First-principles data

- aqueous [Ag(C2H8N2)(OH)], distorted T-shaped, singlet, ligand bound by 2 amine N; ligand, in any protonation state: ethylenediamine: ωB97M-V/SMD//B3LYP-D4 with no outer waters IAO charge on Ag 0.63 e, intrinsic atomic orbital charge on the ethylenediamine ligand 0.19 e, OH ligand charge (IAO) -0.82 e, q_IAO(most positive H) 0.362 e